According to r²SCAN on HSE06 geometries, the vacancy–Cl complex (Vac_Si–Cl_C) in 4H-carborundum (4H polytype, charge 0, spin 1/2, on the hexagonal site of C and the quasi-cubic site of Si, about C1 symmetry, nucleus: C with 4 Si at 1.88 to 1.90 Å, 2.91 Å from the atom with the most spin) (remark: in a test radical the isotropic part was over 25% off the all-electron value) has an A_iso(¹³C) of 19.0 MHz and a ¹³C anisotropic hyperfine parameter b (A∥ = a + 2b) of 6.43 MHz.
At the DD-PBE0 on HSE06 geometries level, the vacancy (Vac_C) in cubic diamond (carbon) (charge -2, spin 1, about C3v symmetry, nucleus: C with 4 C at 1.50 to 1.56 Å, 1.5 Å from the atom with the most spin, mean of 6 alike) shows an A_iso(¹³C) of -6.87 MHz, a ¹³C anisotropic hyperfine parameter b (A∥ = a + 2b) of 0.98 MHz and a local spin population from Voronoi analysis of 0.003 electrons.